compound; symmetry; theory; result
hexagonal HfMoN2; P-6m2, No. 187; r²SCAN; "lattice constant a 3.158 Å; lattice constant c 10.22 Å; density 11.38 g/cm³; mean distance to the nearest neighbour 2.192 Å; shortest distance from Mo to its first shell of neighbours 2.208 Å; longest distance from Mo to its first shell of neighbours 2.236 Å"
tetragonal Ti5Ru3; P4/mmm, No. 123; r²SCAN; "lattice constant a 3.071 Å; lattice constant c 12.67 Å; density 7.536 g/cm³; mean distance to the nearest neighbour 2.643 Å"
tetragonal NbRu5Si4; P4/mmm, No. 123; r²SCAN; "lattice constant a 2.911 Å; lattice constant c 15.34 Å; density 9.078 g/cm³; mean distance to the nearest neighbour 2.511 Å"
SnSiO4; P63; HSE; "lattice constant a 5.379 Å; lattice constant c 9.360 Å; density 2.985 g/cm³; mean distance to the nearest neighbour 1.663 Å"